Simulation summary

tetragonal (P42/nmc) phase of Hf0.5Zr0.5O2 doped with Mn on 6.25% of cation sites, with 3.12% of the O sites vacant for charge compensation, relaxed lattice parameters and positions (zero stress), one Hf15Zr15Mn2O62 SQS, no configurational averaging by r2SCAN+rVV10 -> ECN(Mn) 5.2, average first-shell bond length of Mn 2.129 angstrom, ECN(Hf) 6.5, average first-shell bond length of Hf 2.130 angstrom, ECN(Zr) 6.8, average first-shell bond length of Zr 2.157 angstrom